Q: What does HSE06 give for Pd6NiBi (P4/mmm)?
A: The electronic density of states near the Fermi level (within about 0.2 eV) is 0.404 states/eV per atom, the spin polarization ratio near the Fermi energy is -28.45 % and the largest on-site spin moment is 1.536 μB.

Task: estimate the PBEsol result for tetragonal Ga<sub>2</sub>PAs (P4/mmm) (fixed In<sub>2</sub>PAs cell) (remark: doubtful).
Answer: electronic density of states near the Fermi level (within about 0.2 eV) 0.611 states/eV per atom

Task: estimate the r2SCAN result for rhombohedral Ba-La-Ir compound BaLa<sub>2</sub>Ir (R-3m) (-0.5% (0001) biaxial strain).
Answer: electronic density of states near the Fermi level (within about 0.2 eV) 0.881 states/eV per atom, strain energy 0.450 meV atom⁻¹ and average in-plane normal stress (+ tensile, − compressive) -0.309 GPa

Task: estimate the OFR2 result for MnFeZn2 (I4/mmm) (at 3 GPa).
Answer: electronic density of states near the Fermi level (within about 0.2 eV) 0.627 states/eV per atom, avg. Fermi velocity v<sub>F</sub> 4.220 10⁵ m/s, spin polarization ratio near the Fermi energy -44.57 % and largest on-site spin moment 3.214 μB

Task: estimate the PBEsol result for La2NiAl4Ge2 (I4/mmm) (+2.4% biaxial strain in the (100) plane, other dimensions held).
Answer: electronic density of states near the Fermi level (within about 0.2 eV) 0.508 states/eV per atom, strain energy 13.41 meV atom⁻¹ and average in-plane normal stress (+ tensile, − compressive) 4.351 GPa

Task: estimate the PBEsol result for WIr5 (Amm2) (-1.2% biaxial strain in the (100) plane).
Answer: electronic density of states near the Fermi level (within about 0.2 eV) 0.784 states/eV per atom, strain energy 10.03 meV atom⁻¹ and average in-plane normal stress (+ tensile, − compressive) -9.433 GPa

Task: estimate the LDA result for orthorhombic Fe-Co-Ni compound FeCo<sub>3</sub>Ni<sub>2</sub> (Amm2).
Answer: electronic density of states near the Fermi level (within about 0.2 eV) 1.226 states/eV per atom, spin polarization ratio near the Fermi energy -37.24 % and largest on-site spin moment 2.163 μB

Task: estimate the GAM result for trigonal Nb<sub>3</sub>S<sub>2</sub>Te<sub>4</sub> (P3m1).
Answer: electronic density of states near the Fermi level (within about 0.2 eV) 1.264 states/eV per atom